- VSnSb [Fmmm, No. 69]: DFT (r2SCAN) product of resistivity and electron mean free path along the least favourable axis 41.6 ×10⁻¹⁶ Ω m²
- Ca2FeSi2 [C2/m, No. 12]: DFT (r2SCAN) product of resistivity and electron mean free path along the least favourable axis 144 ×10⁻¹⁶ Ω m²
- Mg2RhSi3 [P63/mmc]: DFT (r2SCAN) product of resistivity and electron mean free path along the least favourable axis 61.9 ×10⁻¹⁶ Ω m²
- Gd3RhAu2In3 [P-62m, No. 189]: DFT (r2SCAN) product of resistivity and electron mean free path along the least favourable axis 37.1 ×10⁻¹⁶ Ω m²
- Hf8MoPt2 [C2/m, No. 12]: DFT (r2SCAN) product of resistivity and electron mean free path along the least favourable axis 47.3 ×10⁻¹⁶ Ω m²
- LaZnAlGe2 [P3m1, No. 156]: DFT (r2SCAN) product of resistivity and electron mean free path along the least favourable axis 97.7 ×10⁻¹⁶ Ω m²
- Zr3GeCN [P-3m1, No. 164]: DFT (r2SCAN) product of resistivity and electron mean free path along the least favourable axis 21.0 ×10⁻¹⁶ Ω m²
- Gd2Ni2Cu [Immm, No. 71]: DFT (r2SCAN) product of resistivity and electron mean free path along the least favourable axis 17.5 ×10⁻¹⁶ Ω m², transport spin polarization Pt -11 %
- TlCuAsSe3 [P21/m]: r2SCAN+rVV10 product of resistivity and electron mean free path along the least favourable axis 155 ×10⁻¹⁶ Ω m²
- BiZrO4 [Cmmm, No. 65]: DFT (r2SCAN) product of resistivity and electron mean free path along the least favourable axis 148 ×10⁻¹⁶ Ω m²
- Ba2MgAu [P4/mmm]: DFT (r2SCAN) product of resistivity and electron mean free path along the least favourable axis 15.3 ×10⁻¹⁶ Ω m²
- AgAuGa [P-6m2]: DFT (r2SCAN) product of resistivity and electron mean free path along the least favourable axis 13.0 ×10⁻¹⁶ Ω m²
- La2Pt3Zn4Ga [P-4m2]: DFT (r2SCAN) product of resistivity and electron mean free path along the least favourable axis 36.3 ×10⁻¹⁶ Ω m²
- TiPdSb [Pnma, No. 62]: DFT (r2SCAN) product of resistivity and electron mean free path along the least favourable axis 82.4 ×10⁻¹⁶ Ω m², transport spin polarization Pt 80 %
- YNi4Si [Cmmm, No. 65]: DFT (r2SCAN) product of resistivity and electron mean free path along the least favourable axis 15.1 ×10⁻¹⁶ Ω m²
- K2Po5 [C2/m, No. 12]: r2SCAN+rVV10 product of resistivity and electron mean free path along the least favourable axis 456 ×10⁻¹⁶ Ω m²
- ordered BaMg0.5Zn0.5 [P4/mmm, No. 123]: DFT (r2SCAN) product of resistivity and electron mean free path along the least favourable axis 18.4 ×10⁻¹⁶ Ω m²
- 2H-NbSe2 [P63/mmc]: r2SCAN+rVV10 product of resistivity and electron mean free path along the least favourable axis 63.4 ×10⁻¹⁶ Ω m², transport spin polarization Pt 20 %
- Hf2PdAl8 [P4/mmm, No. 123]: DFT (r2SCAN) product of resistivity and electron mean free path along the least favourable axis 25.4 ×10⁻¹⁶ Ω m²
- Lu2PtSi [Amm2, No. 38]: DFT (r2SCAN) product of resistivity and electron mean free path along the least favourable axis 39.4 ×10⁻¹⁶ Ω m²
- Zr2NbRu5B2 [P4/mbm, No. 127]: DFT (r2SCAN) product of resistivity and electron mean free path along the least favourable axis 30.0 ×10⁻¹⁶ Ω m²
- InGa2Al [Pmmm]: DFT (r2SCAN) product of resistivity and electron mean free path along the least favourable axis 8.06 ×10⁻¹⁶ Ω m²
- SrZnGa [Imm2]: DFT (r2SCAN) product of resistivity and electron mean free path along the least favourable axis 27.0 ×10⁻¹⁶ Ω m²
- Ti3GaC [Pmmm]: DFT (r2SCAN) product of resistivity and electron mean free path along the least favourable axis 37.6 ×10⁻¹⁶ Ω m²